Calculations on alpha-Si3N4 (P31c) (+3.6% shear strain between [0001] and [1-100]) with DFT-PBEsol yield an electron effective mass of 0.68 mₑ. Experiment gives Si3N4 (amorphous) an electron mass of 0.5 m_e (film, approximate value).